Task: estimate the detailed balance with unit sticking on optB88-vdW//rev-vdW-DF2 result for CO adsorbed on N/Ti-terminated TiN(100) (remark: the same calculation in rev-vdW-DF2 missed its lab check on binding energies).
Answer: log₁₀ of the desorption rate coefficient in s⁻¹ at 200 °C 6.5, log₁₀ of the desorption rate coefficient in s⁻¹ at 300 °C 8.0 and log₁₀ of the desorption rate coefficient in s⁻¹ at 400 °C 9.0

Q: What does r2SCAN with a full core hole give for an O atom (neighbours Ga at 1.89 Å (which has 4 O), In at 2.12 Å (6 O), Zn at 2.17 Å (4 O), In at 2.19 Å (5 O); 2.78 Å from the defect) at an O vacancy (charge 0; the missing O was bonded to 1 In, 1 Ga and 2 Zn; nearest metals In at 1.7 Å, Zn at 1.9 Å, Zn at 2.1 Å, Ga at 2.6 Å and In at 3.3 Å) in InGaZnO4 in the amorphous phase (spectral broadening 1 eV, measured ZnO peak used as the energy calibration standard) (remark: such values missed their lab check; a learned potential made the glass)?
A: The leading-edge position of the O K-edge XAS at σ_abs = 0.25 Mb is 532.13 eV, the center of gravity of the O K-edge absorption from 528 to 548 eV is 538.51 eV, the O K-edge XAS peak position (1st of 2 peaks) is 533.8 eV and the O K-edge XAS peak position (peak 2 of 2) is 538.9 eV.

Q: What does rev-vdW-DF2 give for the reaction TiCl* → Ti* + Cl* on Si-terminated C49-TiSi2(021) (axes a < c < b) (remark: the surface itself rearranges)?
A: The Ti–Cl distance in the transition state, breaking bond is 2.95 Å, the imaginary frequency of the transition state (magnitude, rigid slab) is 94 cm⁻¹, the net Bader charge of the adsorbate at the transition state is 0.33 e and the ΔE_ZPE‡ for the forward reaction is -0.01 eV.

Task: estimate the LAK + Landauer transport result for the bcc Mo(110) / C11b WSi2(110) junction (stack order bottom → top, 10:4 coincidence-lattice match, strained by at most 0.7%, twist angle 5° between consecutive crystals' close-packed rows) (remark: the same calculation in r2SCAN missed its lab check on sharp joins of pure metals; an idealized interface; sensitive to the cell, as the crystal has few channels; a lower structure may exist).
Answer: RA product 9.23 fΩ m², mean electron reflection probability for incidence from the lower Mo 93.3 %, average reflection probability of electrons arriving from the overlying WSi2 43.4 % and specific Landauer conductance (per unit area) 0.07409 ×10¹⁵ S/m²

Q: What does r2SCAN ΔSCF give for an O atom (neighbours Zn at 1.97 Å (which has 4 O), Zn at 2.00 Å (4 O), Zn at 2.05 Å (4 O), Zn at 2.16 Å (4 O); 1.97 Å from the defect) at an O vacancy (charge +2; the missing O was bonded to 2 In and 2 Zn; nearest metals Zn at 1.8 Å, Zn at 2.4 Å, In at 2.6 Å, Zn at 2.6 Å and In at 2.7 Å) in amorphous In-Zn mixed oxide with a molar In-to-Zn ratio of 1:3 (remark: not checked against measurements; a learned potential made the glass; without the cell's charged background, about 0.2 eV higher per unit of positive charge)?
A: The O 1s XPS binding energy shift vs. the mean over O atoms in the defect-free film is 0.59 eV.

Task: estimate the ωB97M-V//ωB97X-D3(BJ) result for the gas-phase dissociation SiH3(OtBu) → SiH3 + OtBu (remark: not checked against measurements).
Answer: dissociation energy at 0 K 4.76 eV

Task: estimate the DFT-PBEsol result for nonpolar orthorhombic Pbcn Hf0.5Zr0.5O2 co-doped with 3.12% Gd on the cation sublattice and 1.56% F on the anion sublattice (zero external stress, random alloy modelled by one Zr16Hf15GdO63F SQS) (remark: not checked against measurements).
Answer: short lattice constant of the pseudocubic cell 4.970 Å, intermediate pseudo-cubic cell parameter 5.203 Å and longest edge of the pseudocubic cell 5.684 Å

Q: What does rev-vdW-DF2 give for CH3Cl adsorbed on Si-terminated Mo3Si(110)?
A: The adsorption-induced change in zero-point energy is 0.03 eV, the Bader net charge Q_ads is -0.01 e, the Δφ on adsorption at 1.35 nm² per adsorbate is -0.46 eV and the highest unscaled harmonic adsorbate frequency ω_max is 3089 cm⁻¹.

Task: estimate the rev-vdW-DF2 result for the dissociation of adsorbed CH3CH(CH)NC(CH3)NCH(CH)CH3 into adsorbed CH3CH(C)NC(CH3)NCH(CH)CH3 and H on Co(0001).
Answer: C–H distance in the transition state, breaking bond 1.59 Å, imaginary frequency of the transition state (magnitude, rigid slab) 715 cm⁻¹, net Bader charge of the adsorbate at the transition state -1.34 e and ΔE_ZPE‡ for the forward reaction -0.11 eV

Q: What does ωB97X-D3(BJ) give for the reactant complex of the gas-phase protolysis ZnCl2 + HN(CH3)2 → Zn(N(CH3)2)Cl + HCl (singlet)?
A: The relative entropy at 298 K and 1 bar (vs. separated reactants) is -131.5 J/(mol K) and the Hirshfeld charge of the first reactant fragment is -0.26 e.

Task: estimate the DFT-HSE06 result for vanadium in an interstitial position in elemental silicon (charge 0, spin 5/2, about Td symmetry, nucleus: Si with 4 Si at 2.31 to 2.41 Å and 1 V at 2.49 Å, 2.49 Å from the atom with the most spin, mean of 4 alike) (remark: the ground state is unsure; the isotropic part lacks core polarization).
Answer: ²⁹Si a_iso 6.43 MHz and b(²⁹Si) (A∥ = a + 2b) 0.95 MHz

Task: estimate the r2SCAN + T-matrix and Boltzmann transport result for a chlorine-on-carbon substitution in 3C-carborundum (space group F-43m) (charge state +3, free-carrier scattering neglected, defect concentration 1 × 10²⁰ cm⁻³) (remark: this method missed its lab check on dopants that give free carriers).
Answer: ⟨τ_ph-def⁻¹⟩ at 2 THz (mass difference only) 0.048 ns⁻¹, ⟨τ_ph-def⁻¹⟩ at 3 THz (mass difference only) 0.27 ns⁻¹, ⟨τ_ph-def⁻¹⟩ at 4 THz (mass difference only) 1.0 ns⁻¹, ⟨τ_ph-def⁻¹⟩ at 6 THz (mass difference only) 8.7 ns⁻¹, ⟨τ_ph-def⁻¹⟩ at 8 THz (mass difference only) 44 ns⁻¹ and ⟨τ_ph-def⁻¹⟩ at 12 THz (mass difference only) 22 ns⁻¹

Q: What does r2SCAN-D4//ωB97X-D3(BJ) give for the gas-phase reaction HfCpCl3 + Si(CH3)(OSiH3)3 → Hf(CH3)Cl3 + Si(OSiH3)3(cyclo[CHCHCHCHCH]) (second reactant: a molecular model of a methyl; surface modeled: a low-k organosilicate) (remark: not checked against measurements)?
A: The 298 K reaction enthalpy is 173.1 kJ mol⁻¹.

Q: What does DFT-r2SCAN give for Pca2₁ ZrO2 with 3.12% Be on cation sites, compensated by vacancies on 1.56% of O sites (biaxially strained (0%) (001) film, one Zr31BeO63 special quasi-random supercell, monodomain state, direction 1 the long axis and direction 3 the polar axis, with P measured from fluorite) (remark: not checked against measurements)?
A: The elastic tensor component C44 is 77 GPa, the elastic tensor component C55 is 59 GPa and the elastic tensor component C66 is 106 GPa.

Q: What does r2SCAN+rVV10 give for the reaction AlCl3 → AlCl2* + Cl* on Cu(111) (clean surface) (0.88 nm² periodic slab model)?
A: The d_TS(Al–Cl) of the bond cleaved in the reaction is 3.51 Å, the TS imaginary frequency (lower bound) is 19 cm⁻¹ and the ZPE contribution to the energy of the transition state measured from the separated reactants is -0.01 eV.

Q: What does ωB97M-V//ωB97X-D3(BJ) give for the vapor-phase elimination of atomic Cl from MoCl2(NH2) to give MoCl(NH2) (remark: not checked against measurements)?
A: The dissociation energy at 0 K is 4.21 eV.

Task: estimate the DFT-r2SCAN result for an O atom (bonded to 2 In and 1 Ga; 3.12 Å from the defect) at an O vacancy (charge +2; the missing O was bonded to 3 In; nearest metals In at 2.3 Å, In at 2.5 Å, In at 2.6 Å, In at 2.6 Å and Ga at 3.5 Å) in amorphous In-Ga mixed oxide with a molar In-to-Ga ratio of 3:1 (remark: such values missed their lab check; a learned potential made the glass; the sign means little, as η is near 1).
Answer: ¹⁷O C_Q 4.72 MHz and η_Q 0.98

Task: estimate the r2SCAN+rVV10 result for the band of the Si-Si stretch of SiH3 bonded to Si (one mode per cell) at the reacting site after the step Si2H6(g) → Si2H5* + H* (at neighbouring atoms of two dimers in one row (bare Ge and bare Ge)) on germanium (001) (clean, 2x1 reconstruction) (slab model with a cell area of 2.6 nm²) (remark: the product may have lower forms).
Answer: harmonic frequency 434 cm⁻¹

Task: estimate the transition-state theory with Eckart tunneling on PBE0-D3(BJ)//ωB97X-D3(BJ) result for the gas-phase reaction Ru(cyclo[CHCHCHCHN])(EtCp) + Si(OH)4 → Ru(cyclo[CHCHCHCHN])(OSi(OH)3) + EtCpH (second reactant: a molecular model of a silanol, in a model with no Si-H; surface modeled: silica; EtCpH: 1-ethylcyclopentadiene) (remark: not checked against measurements).
Answer: base-10 logarithm of the limiting high-pressure rate constant k_∞ in cm³ molecule⁻¹ s⁻¹ at 100 °C -41.8, base-10 logarithm of the limiting high-pressure rate constant k_∞ in cm³ molecule⁻¹ s⁻¹ at 200 °C -34.9, base-10 logarithm of the limiting high-pressure rate constant k_∞ in cm³ molecule⁻¹ s⁻¹ at 300 °C -31.0 and base-10 logarithm of the limiting high-pressure rate constant k_∞ in cm³ molecule⁻¹ s⁻¹ at 400 °C -28.7

Task: estimate the r2SCAN+rVV10//rev-vdW-DF2 result for WO(OH)* dissociation to WO* + OH* on Si-terminated WSi2(112) (tetragonal phase) (remark: this method puts whole depositions too far uphill).
Answer: Δ_rE for separately adsorbed species -0.20 eV

Q: What does binary-encounter-Bethe (BEB) theory on Hartree-Fock orbitals with an ωB97M-V threshold give for gaseous W(C2H4)(CO)4 (name: tetracarbonyl(ethylene)tungsten) (remark: not checked against measurements; Hartree-Fock's electronic state may differ from DFT's)?
A: The Maxwellian-averaged ionization rate coefficient at an electron temperature of 2 eV is 9.7e-16 m³/s, the Maxwellian-averaged ionization rate coefficient at an electron temperature of 3 eV is 5.5e-15 m³/s, the Maxwellian-averaged ionization rate coefficient at an electron temperature of 5 eV is 2.9e-14 m³/s and the Maxwellian-averaged ionization rate coefficient at an electron temperature of 10 eV is 1.4e-13 m³/s.

Task: estimate the r2SCAN-D4/SMD//B3LYP-D4 result for Si-O bond breaking on silicon (modeled by the cluster SiH2(SiH3)-OH) by an aqueous H3PO4 etchant (associative attack at 1 molar etchant, with 3 more water molecules included explicitly) (remark: this method missed its lab check; a structure keeps a stray imaginary mode).
Answer: Gibbs free energy change for forming the intermediate adduct from the separated reactants at 25 °C 31.5 kJ mol⁻¹

Q: What does r2SCAN+rVV10 give for EtOH adsorbed on fluorinated bixbyite Y2O3(111), with 3.1 bridging F per nm² (molecular adsorption, coverage 0.52 nm⁻²)?
A: The sum of the net atomic Bader charges over the adsorbate is -0.01 e and the vacuum level shift ΔE_vac due to adsorption is -0.19 eV.

Q: What does transition-state theory on optB88-vdW//r2SCAN+rVV10 give for the reaction EtI → C2H4* + I* + H* (in which further bonds part too; EtI = iodoethane) on W(110) (clean surface) (1.13 nm² slab cell, gas phase at 10 Pa) (remark: r2SCAN+rVV10 missed its lab check on sticking probabilities; a structure isn't fully relaxed; other bonds change too)?
A: The log10 of the reverse rate constant in s⁻¹ at 250 °C is -12.3.

Q: What does DFT-r2SCAN give for P impurity at the (11-22) symmetric tilt boundary with [1-100] tilt axis in hexagonal close-packed Ru (one impurity atom per 0.95 nm²) (remark: this method missed its lab check)?
A: The ΔE_seg for the most stable segregation site, bulk Ru substitutional reference (negative = attractive) is -0.64 eV.

Task: estimate the DFT (LDA) result for a rutile TiO2 supercell (8 formula units) containing 1 oxygen vacancy and 1 Mg substituting for Ti (lowest-energy configuration found, (110) film under -2% biaxial strain, space group Cm, ideal rutile axes with a ≤ b, single domain at 0 K and constant strain) (remark: the same calculation in r2SCAN+rVV10 missed its lab check; for one orientation of the dopants; the cell is polar, so this may be a frozen ferroelectric's response; undoped rutile TiO2 comes out much too soft).
Answer: large-signal out-of-plane permittivity over ±1 MV/cm 70.9, change in out-of-plane polarization from 0 to 1 MV/cm, for the stiffer sign of the field 5.45 μC/cm2 and stored energy density at an out-of-plane field of 1 MV/cm in the stiffer direction 2.64 J/cm³

Task: estimate the PBEsol ΔSCF on r2SCAN+rVV10 geometries result for an O atom (bonded to C and Al, and to Si of the surface) of intact adsorbed AlMe2(OiPr) on dehydrated amorphous SiO2 with strained, exposed Si sites and 1.4 free OH/nm² (adsorbed at a surface density of 0.69 × 10¹⁴ per cm²) (remark: its lab check passed, but had no case like this; one small patch, and a learned potential made the glass; the surface is metastable, as it has a lower form; at best metastable, as a reacted form is lower).
Answer: O 1s core-electron binding energy (CEBE) from the adsorbate-free substrate's vacuum level on a scale anchored to one measured line 538.89 eV and O 1s binding energy shift relative to the substrate peak 0.71 eV

Task: estimate the PBE0-D3(BJ) result for gaseous Ru(PhEt)(cod) (PhEt: ethylbenzene, cod: 1,5-cyclooctadiene).
Answer: permanent dipole moment 2.29 D, energy of the highest occupied molecular orbital -5.32 eV, calculated ε_LUMO − ε_HOMO 4.85 eV, E_ZPVE 896.9 kJ mol⁻¹, standard molar entropy S°_m(298 K) 512 J/(mol K) and harmonic wavenumber of the strongest infrared band 2993 cm⁻¹

Q: What does DFT-r2SCAN give for the Al_Rh-C_i pair in elemental rhodium (space group Fm-3m) (supercell of 108 sites, pair distance 4.27 Å, 1 shared host neighbour, C with 6 neighbouring Rh)?
A: The closest C-Rh contact is 2.00 Å.

Task: estimate the harmonic transition-state theory on rev-vdW-DF2 result for conversion of the ring species cyclo[CH2CH2CH2CH2CH]* to cyclo[CH2CH2CH2CHCH]* with release of H* onto Mo(321) (remark: this method missed its lab check on barriers).
Answer: log10 of the rate constant of the forward reaction in s⁻¹ at 200 °C 12.3, log10 of the rate constant of the forward reaction in s⁻¹ at 300 °C 12.4, log10 of the rate constant of the forward reaction in s⁻¹ at 400 °C 12.5 and log10 of the site-normalized backward rate constant in s⁻¹ at unit coverages, 300 °C 7.8

Task: estimate the LAK on r2SCAN geometries result for an In atom (bonded to 6 O; 2.26 Å from the defect) at an O vacancy (charge +2; the missing O was bonded to 3 In and 1 Zn; nearest metals Zn at 1.9 Å, In at 2.3 Å, In at 2.6 Å, In at 2.7 Å and In at 3.2 Å) in amorphous In-Zn mixed oxide with a molar In-to-Zn ratio of 2:1 (remark: such values missed their lab check, which had only other elements; a learned potential made the glass).
Answer: ¹¹⁵In NQCC (C_Q) 250 MHz

Q: What does ωB97X-D3(BJ) give for the vapor-phase conversion of SiH3N(CH3)2 and CH3 into SiH3N(CH2)(CH3) and CH4 by an abstraction mechanism?
A: The distance between the C and H atoms of the reacting bond in the first reactant is 1.11 Å, the C–H Mayer bond order in the first reactant (reacting bond) is 0.96 and the Hirshfeld charge of the reaction-site C atom in the first reactant is -0.06 e.